Simulation summary

Crystal; Symmetry; System; Theory; Remark; Result
Co3Cu2; Cm, no. 8; neutral Co vacancy (V_Co) (site 6 of 6), 30-atom simulation cell; r2SCAN; -; "DOS near EF (about ±0.4 eV) 0.728 states/eV per atom; spin polarization near the Fermi level -62.16 %; net spin magnetic moment per cell 31.9 Bohr magnetons; largest local magnetic moment (spin contribution) 1.997 Bohr magnetons"
rhombohedral ErOF; -; -; CAM-B3LYP; -; net spin moment 1.00 μ_B/atom
CaRuRhC2; I-4m2, no. 119; (100) surface, 11.1 Å thick layer; PET-OMAD-S (machine-learned potential); -; specific surface energy 1.53 J m⁻²
rhombohedral BiFeO3; R3c; Hf substituting for Fe, 1 in 6; r2SCAN; -; "net spin magnetic moment per cell 4.023 Bohr magnetons; largest local magnetic moment (spin contribution) 3.899 Bohr magnetons"
Cd5Hg3Se6Te2; P1, no. 1; neutral Te vacancy (V_Te) (next to 2 Cd and 2 Hg), 32-atom cell, chemical potentials of the pure elements; PBEsol; -; formation energy 1.74 eV
Pd2BiO4; P-1, no. 2; Bi-site Pb (Pb_Bi), 1-in-4 replacement; HSE06; doubtful: a missing or small moment may come from starting with too little spin, or none; DOS near EF (about ±0.4 eV) 0.088 states/eV per atom
Ti10NiSnSb4; C2, no. 5; neutral antisite Ni on the Ti sublattice (Ni_Ti) (15-fold site), 32-atom cell, chemical potentials of the pure elements; r2SCAN; -; formation energy 1.19 eV
Nb2VO6; C2/m, no. 12; -; AK13; -; theoretical bandgap 0.96 eV
Mg3BN3; P4/mmm, no. 123; Mg-site Sb (Sb_Mg) (5-fold site), 1-in-24 replacement; r2SCAN; -; "cell parameter a 3.137 Å; cell length c 7.703 Å; average bond length at the dopant site (5 nearest neighbors) 2.316 Å; ΔV_atom/V_atom 1.597 %"
BaSrZnAs2; Cmc21, no. 36; neutral As vacancy (V_As) (6-fold site), 30-atom cell, chemical potentials of the pure elements; vdW-DF-C09; doubtful: it includes the strain energy of another functional's geometry; formation energy 3.34 eV
Pb6SSe2Te3; P3m1, no. 156; Pb-site Sb (Sb_Pb) (site 1 of 6), 1-in-18 replacement; LDA; doubtful: it includes the strain energy of another functional's geometry; substitutional energy 1.34 eV
KNaPb2Br6; R3, no. 146; neutral Pb vacancy (V_Pb) (site 2 of 2), 30-atom cell, chemical potentials of the pure elements; PBEsol; -; formation energy 3.65 eV
AlB2-type MgB2; P6/mmm, no. 191; Mg-site Co (Co_Mg), 1-in-8 replacement; LDA; doubtful: it includes the strain energy of another functional's geometry; substitutional energy 0.35 eV
gamma-Ti3O5; C2/c, no. 15; -; MS-B86bl; doubtful: the average over energy may be far from the value at the Fermi level itself, and can even change the other way; DOS near EF (about ±0.4 eV) 0.628 states/eV per atom
Sc2TaNbO8; P2, no. 3; -; PBEsol; -; average distance d_avg from Sc to the 6 nearest atoms 2.112 Å
Sr2Pd4PSb3; P-4m2; -; r2SCAN+rVV10+SOC; -; DOS near EF (about ±0.4 eV) 0.465 states/eV per atom